{"formula": "Langmuir–Hinshelwood step cyclo[C(CHCH2)CHCHCHCH](a) + O(a) → cyclo[C(CHCH)CHCHCHCH](a) + OH(a) over Co(0001)", "xc": "r2SCAN+rVV10//rev-vdW-DF2", "remark": "the same calculation in rev-vdW-DF2 missed its lab check", "Ea relative to separately adsorbed reactants [eV]": 0.85}
{"formula": "wurtzite aluminium nitride", "sg": "P63mc", "case": "bismuth substituting for aluminum, charge +2, no free-carrier scattering, 1e20 defects/cm³, 300 K, relaxation-time approximation", "xc": "PBEsol (partly with r2SCAN force constants) + T-matrix and Boltzmann transport", "remark": "the same calculation in r2SCAN missed its lab check on dopants that give free carriers; the defect's scattering is probably a little low; from a small supercell, whose images affect the defect strongly", "frequency up to which the spectral thermal conductivity integrates to 50% of κ_lat [THz]": 6.7, "Λph at 50% cumulative κph [nm]": 48}
{"formula": "amorphous In-Zn oxide (In:Zn = 1:5)", "case": "Zn atom (bonded to 4 O; 3.62 Å from the defect) at an O vacancy holding one H (charge +1; as H on metal; the missing O was bonded to 1 In and 4 Zn; nearest metals Zn at 1.8 Å, Zn at 2.2 Å, In at 2.2 Å, Zn at 2.6 Å and Zn at 2.7 Å)", "xc": "r2SCAN meta-GGA", "remark": "not checked against measurements; a learned potential made the glass; without the cell's charged background, about 0.2 eV higher per unit of positive charge; with the core hole its sign may differ", "initial-state Zn 1s binding energy relative to the average for zinc in the defect-free film [eV]": -0.09, "Zn 1s binding energy shift in the initial-state approximation, relative to the same atom without the defect [eV]": -0.14}
{"formula": "Zn-Si co-doped wurtzite GaN with 25% Zn and 25% Si on the cation sites", "case": "stress-free, one quasi-random Ga24Zn12Si12N48 cell", "xc": "r2SCAN+rVV10", "remark": "this method missed its lab check", "optical dielectric constant normal to the c-axis": 5.24, "extraordinary component of the high-frequency dielectric tensor, E ∥ c": 5.40}
{"formula": "WSi2 (tungsten disilicide)", "sg": "I4/mmm", "case": "C11b structure", "observed": "a = 3.211 Å (tetragonal)", "xc": "RPBE", "cell length a [Å]": 3.241, "c lattice constant [Å]": 7.890}
{"formula": "β-Si3N4(0001) with 6.0 NH2 and 6.0 NH per nm²", "case": "band of the Si-N stretch of NH2 bonded to Si (mixed with the motion of the slab's own bonds; one mode per cell) at the reacting site after the step N-H* + Hf(NMe2)4 → N-Hf(NMe2)3* + HNMe2, 1.5 nm² cell", "xc": "rev-vdW-DF2", "remark": "not checked against measurements; the product may have lower forms", "surface-normal component of the infrared intensity per cell [km/mol]": 1.7}
{"formula": "amorphous InGaZnO4 cooled from the melt at 270 K/ps", "case": "O atom (neighbours Ga at 1.82 Å (which has 3 O), Ga at 1.82 Å (5 O), In at 2.54 Å (6 O); 2.67 Å from the defect) at an O vacancy holding one H (charge -1; as H on metal; the missing O was bonded to 1 In and 2 Ga; nearest metals Ga at 1.7 Å, Ga at 1.8 Å, In at 2.5 Å, Ga at 3.4 Å and Zn at 3.4 Å)", "xc": "r2SCAN meta-GGA", "remark": "such values missed their lab check; a learned potential made the glass; metals trap two of the electrons, and in HSE06 such forms are almost never as stable as charge +1; includes a lasting rearrangement of the glass; the sign means little, as η is near 1", "¹⁷O quadrupolar coupling constant C_Q [MHz]": 3.98, "EFG asymmetry parameter η": 0.98}
{"formula": "Si(111), with one H on each top Si atom, after adsorbing 5.2 HCl per nm²", "case": "removal of one surface atom as SiCl2(g), 1.15 nm² cell", "xc": "HSE06//r2SCAN+rVV10", "remark": "not checked against measurements; a rebuilt layer, which a real surface needn't reach; an upper bound", "ΔE_rem (minimum over sites found, any ligands supplied by the surface) [eV]": 1.48}